cassiterite (SnO₂), cadmium incorporated on the tin sublattice (Cd(Sn)), charge +1, spin 3/2, about C1 symmetry, nucleus: O with 2 Sn at 2.02 to 2.06 Å and 1 Cd at 2.14 Å, 2.76 Å from the atom with the most spin by DD-PBE0 on HSE06 geometries → isotropic ¹⁷O hyperfine coupling a -11.8 MHz, axial ¹⁷O hyperfine coupling b (A∥ = a + 2b) -11.2 MHz, quadrupole coupling eQVzz/h of ¹⁷O 8.26 MHz, net spin on the atom (in its Voronoi cell) 0.205 electrons
amorphous Si3N4 with 4.3 NH2 and 4.3 NH per nm², O atom (in C11H20O2; bonded to C, and to Si of the surface; accepting an H bond from O) of reacted 2,2,6,6-tetramethyl-3,5-heptanedione (enol) (inserted into a surface Si-N bond), coverage 0.43 per nm² by r²SCAN+rVV10 (remark: one small patch, and a learned potential made the glass; the surface is metastable, as it has a lower form; other products may be lower) → bond length O-C 1.45 Å, bond length O-Si (to the surface) 1.66 Å, hydrogen-bond length from H to its acceptor (accepted from O) 1.71 Å, height above the adsorbate-free surface's top heavy atom -0.2 Å
α-cristobalite SiO2(101) with 4.9 single silanols per nm², gain peak (mostly the symmetric O-C stretch of CH bonded to two O) in the infrared difference spectrum (after less before, reacting groups only, field normal to the surface, 20 cm-1 line width) of the step O-Ru(C5H5)* + HCOOH → O-Ru(O2CH)* + CpH (earlier: RuCp2 binds at O-H and loses Cp as CpH), 1.6 nm² cell by r²SCAN+rVV10 (remark: such values missed their lab check in r2SCAN+rVV10; the product may have lower forms) → harmonic wavenumber 1365 cm-1
Si, gallium–gold defect pair (Ga(Si)–Au(Si)), charge 0, spin 1, about C3v symmetry, nucleus: Si with 4 Si at 2.34 to 2.36 Å, 3.91 Å from the atom with the most spin, mean of 6 alike by DD-PBE0 on HSE06 geometries (remark: the ground state is unsure) → net spin on the atom (in its Voronoi cell) 0.037 electrons
shorted capacitor of wurtzite Al0.67Sc0.33N (0001) on Pt(111) and under Nb-ended NbN(111), 8 cation planes thick, ordered alloy with zigzag chains of the rarer cation, fcc Pt and rock-salt NbN strained to fit the film, abrupt single-domain model, at the bottom electrode by RPBE on r²SCAN+rVV10 geometries (remark: the same calculation in r2SCAN+rVV10 missed its lab check; the top electrode is strained by up to 5.0%; a band edge is near the Fermi level in r2SCAN+rVV10, so carriers may spill into the film; includes any change in the interface's bonding) → change in the electron barrier on polarization switching (pointing away from the electrode minus toward it) -0.62 eV
the reaction H2O* + I* → HI* + OH* on Al/Cu-terminated η2-CuAl(001) (axes b < c < a) by rev-vdW-DF2 (remark: this method missed its lab check; a lower minimum lies just before the saddle) → activation barrier from the separately adsorbed reactants 1.08 eV
a free-standing (100) film of 6 cation layers cut from polar orthorhombic (Pca21) ZrO2, polar axis c, 1×2 cell, bare, doped with 1 Ca for Zr and 1 O vacancy per 51 Å² cell, dopants in the second cation layer by LDA on r²SCAN+rVV10 geometries (remark: the same calculation in r2SCAN+rVV10 missed its lab check; the doped film is only metastable with the dopants in the middle; includes a rearrangement of a face with the dopants in the middle) → segregation energy from the film's middle (negative if favorable) -0.478 eV per Ca
short-circuited SrRuO₃/PbTiO₃/SrRuO₃ (001) capacitor with a tetragonal P4mm film and SrO-terminated electrodes, 17 cation planes thick, ending in TiO2, cubic perovskite SrRuO3 strained to fit the film, abrupt single-domain model, with Nb in place of all the outermost cations at its top interface, polarized away from the top interface, reached by spontaneous reversal from the opposite polarity, at the interface that the polarization points toward by r²SCAN+rVV10 (remark: not checked against measurements; the film reconstructed here) → areal density of contacts from the film's Ti to the electrode's O 6.6 per nm², shortest length of contacts from the film's Ti to the electrode's O 1.80 Å, mean length of contacts from the film's Ti to the electrode's O 1.80 Å, areal density of contacts from the film's O to the electrode's Sr 26.6 per nm², shortest length of contacts from the film's O to the electrode's Sr 3.00 Å, mean length of contacts from the film's O to the electrode's Sr 3.00 Å
rhombohedral LaAlO₃ in R-3c, cobalt incorporated on the aluminum sublattice (Co(Al)), spin-polarized, total moment 1 μB at charge state +1 and 0 μB at charge state 0 by HSE06 (remark: such energies were too low in their lab check) → vertical emission energy if radiative (electron capture at charge +1) 3.70 eV, vertical photoionization energy (electron release from charge 0) 5.29 eV, vertical emission energy if radiative (hole capture at charge 0) 0.17 eV, vertical photoionization energy (hole release from charge +1) 1.77 eV
AlN, scandium–lithium defect pair (Sc(Al)–Li(Al)), charge -1, spin 1/2, about Cs symmetry, nucleus: Al with 4 N at 1.85 to 1.91 Å, 1.85 Å from the atom with the most spin, mean of 2 alike by DD-PBE0 on HSE06 geometries (remark: the isotropic part lacks core polarization) → isotropic ²⁷Al hyperfine coupling a -25.2 MHz, axial ²⁷Al hyperfine coupling b (A∥ = a + 2b) 1.08 MHz
CdTe, tellurium interstitial (Teᵢ), charge 0, atom: Cd with 5 Te at 2.80 to 3.56 Å, 2.9 Å from the defect by PBEsol ΔSCF on r²SCAN geometries (remark: such values missed their lab check, which had only other elements) → core-level Cd 3d binding-energy shift (relative to the perfect crystal) -0.10 eV
monoclinic ZrO2 in P21/c, Ir on Zr's site, charge +2, spin 3/2, about C1 symmetry, nucleus: Ir with 6 O at 1.87 to 2.01 Å, part of the defect and with the most spin by PBEsol on HSE06 geometries → net spin on the atom (in its Voronoi cell) 1.434 electrons
V_O–Cl pair near the orthorhombic Hf₀.₅Zr₀.₅O₂(100)/amorphous Al₂O₃ heterointerface, 0.7 Å into the a-Al₂O₃ from interface 1 by HISS (remark: one site in one model; a lower structure may be missing; not checked against measurements) → passivation reaction energy (negative if exothermic) exchanging atoms with Cl2 molecules (Fermi level at mid-gap of orthorhombic Hf0.5Zr0.5O2) 0.06 eV, passivation reaction energy (negative if exothermic) from HCl, releasing 1/2 H2 (Fermi level at mid-gap of orthorhombic Hf0.5Zr0.5O2) 1.07 eV
Al(EtCp)Cl adsorbed on Al-terminated NiAl(100) by rev-vdW-DF2 (remark: this method missed its lab check; an adsorbate's ring lies on the surface, and has nearly left its metal; some starts fell apart, so it may be short-lived) → formation energy (against Al(s), CH4(g), HCl(g) and H2(g)) 3.29 eV
[Cr(CH₃N₅)₂(OH)₂(H₂O)₂]⁺ dissolved in water, octahedral, quartet, ligand bound by 2 ring N, protonated at ring N ×2; ligand, in any protonation state: 5-aminotetrazolate by B3LYP-D4/C-PCM with no outer waters → highest harmonic wavenumber 3804 cm-1
HfO2 in Pca21, C on O's site, on the O site with 4 Hf neighbours at a mean 2.18 Å, net spin 0 μB at charge +2 and 1 μB at charge +1, in a metastable form at charge +2 by r²SCAN + one-dimensional multiphonon theory with HSE06 coupling (remark: such values missed their lab check badly, and real capture can be far faster) → direct multiphonon capture cross-section at 300 K (hole capture at charge +1) 1.2e-18 cm²